Computed values

## HgRh2Se4 in Fd-3m, Rh vacancy, in the growth that favours it most
r2SCAN with HSE06 band edges results
midgap formation energy: 2.28 eV